Calculated properties

Ba4Sn3PbS8 in P1 was studied in HSEsol (remark: doubtful: it includes the strain energy of another functional's geometry), where its formation energy referenced to the P21/c phases of BaSnS2 and BaPbS2 equals -1.947 meV atom⁻¹.
Ba2SnPbS4 in No. 4 was studied in GGA-PBE, where its formation energy referenced to the P21/c phases of BaSnS2 and BaPbS2 equals 2.314 meV atom⁻¹.